{"formula": "Mg2Be2ON2", "sg": "R-3m", "xc": "r²SCAN+rVV10", "density [g/cm³]": 3.27, "energy above competing phases [meV/atom]": 3, "cohesive energy [eV/atom]": 5.17}
{"formula": "Mn3WO6", "sg": "R3", "xc": "r²SCAN+U", "shear modulus [GPa]": 52, "Young's modulus [GPa]": 140}